compound & symmetry & method & strongest IR peak position [cm^-1] & integrated intensity of the strongest infrared absorption band [km/mol] & ΣI_IR [km/mol] & highest polar LO phonon frequency [cm^-1] & expt. \\
\hline
hexagonal Ca₃(BO₃)As & P6₃/mmc & r2SCAN & 1298 & 2949 & 5975 & 1342 & - \\
rhombohedral Cs₂LiAl₃F₁₂ & R3̄m & r2SCAN & 551 & 1354 & 5450 & 785 & - \\
cubic Na₂WO₄ (sodium tungstate) & Fd3̄m & r2SCAN & 833 & 1774 & 2547 & 905 & - \\
NdPO4 & P21/c & r2SCAN & 1027 & 868 & 4561 & 1176 & - \\
monoclinic AgMn₃(H₂AsO₄)(AsO₄)₂ & C2/c & r²SCAN+U and HSE06 & 1935 & 10140 & 26538 & 2109 & - \\
triclinic ZnInGaTe₃S & P1 & r²SCAN+rVV10 and r²SCAN & 313 & 404 & 1536 & 333 & - \\
monoclinic LiScP₂O₇ (lithium scandium pyrophosphate) & P2₁ & r2SCAN & 1113 & 1733 & 9469 & 1258 & - \\
rhombohedral KGdS₂ & R3̄m & r²SCAN+rVV10 and HSE06 & 182 & 1127 & 1423 & 302 & - \\
rhombohedral AlSiTe & R3̄m & r²SCAN+rVV10 and r²SCAN & 273 & 383 & 455 & 450 & - \\
rhombohedral ZnNi₃O₇ & R3̄ & r²SCAN+U & 599 & 2865 & 5489 & 725 & - \\
tetragonal potassium azide & - & r2SCAN & 2109 & 1771 & 2010 & 2168 & - \\
MnBr2 & R-3m & r²SCAN+U+rVV10 and HSE06 & 143 & 322 & 376 & 238 & - \\
matlockite-type samarium oxychloride & - & r2SCAN & 358 & 1132 & 1715 & 563 & - \\
trigonal MgMnTeO₆ & P312 & r²SCAN+U and HSE06 & 499 & 3253 & 6812 & 757 & - \\
cubic rubidium nickel fluoride & Pm3̄m & r²SCAN+U and HSE06 & 388 & 498 & 1011 & 474 & - \\
BiZn2SbO6 & R3 & r2SCAN & 416 & 3247 & 8147 & 683 & - \\
orthorhombic HgZn₃S₄ & Pmn2₁ & r2SCAN & 245 & 700 & 2294 & 340 & - \\
Al2SnO5 & Cmcm & r2SCAN & 566 & 1564 & 6122 & 917 & - \\
RbV5S8 & Cm & r²SCAN+U and HSE06 & 317 & 432 & 5063 & 406 & - \\
monoclinic NH₄LiPO₃F (lithium ammonium monofluorophosphate) & P2₁/c & r²SCAN+rVV10 and r²SCAN & 3247 & 1092 & 7977 & 3387 & - \\
orthorhombic ZnFeGaO₄ & Imma & r²SCAN+U and HSE06 & 362 & 1074 & 4880 & 665 & - \\
rhombohedral MgTe (magnesium telluride) & R3̄m & r²SCAN+rVV10 and r²SCAN & 248 & 365 & 440 & 298 & MgTe (phase not stated): zone-centre LO phonon = 292 cm⁻¹ (300 K, Raman spectroscopy) \\
monoclinic Ba₂AlF₇ & C2/c & r2SCAN & 617 & 465 & 2603 & 756 & - \\
rhombohedral TlLuTe₂ & R3̄m & r²SCAN+rVV10 and r²SCAN & 107 & 476 & 726 & 160 & - \\
wurtz-stannite Cu₂MnSiSe₄ & - & r²SCAN and HSE06 & 385 & 346 & 1422 & 425 & - \\
tetragonal MgZrPd₂Sb₂ & I4̄2d & r2SCAN & 198 & 554 & 1246 & 228 & - \\
rhombohedral ZnAlPS & R3m & r2SCAN & 456 & 724 & 1630 & 498 & - \\
monoclinic Zn(N₃)₂ (zinc azide) & P2₁/c & r²SCAN+rVV10 and r²SCAN & 2212 & 1804 & 3870 & 2275 & - \\
monoclinic La₂CuPdO₆ & P2₁/c & PBEsol+U & 571 & 1181 & 7705 & 624 & - \\
monoclinic SrGeO₃ (strontium germanate) & C2/c & r2SCAN & 781 & 475 & 2805 & 888 & - \\
orthorhombic Rb₂Pd₃Se₄ & Fddd & r²SCAN+rVV10 and r²SCAN & 218 & 67.8 & 348 & 253 & - \\
orthorhombic CaMgSnO₄ & Imma & r2SCAN & 385 & 1268 & 4279 & 701 & - \\